[HSE06 at r2SCAN's lattice] Si, S_Si–Se_Si center, +1 charge state, C_3v configuration: mean distance from S to 3 Si neighbours (for the defect's S, 64-site cell, one k-point) = 2.284 Å